Computed values

compound & space group & method & barrier to sliding [meV/Å²] & barrier to sliding, at the harder gap if there are two [meV/Å²] \\
\hline
Au3F8 & #14 & r2SCAN+rVV10 & 20.54 & 20.54 \\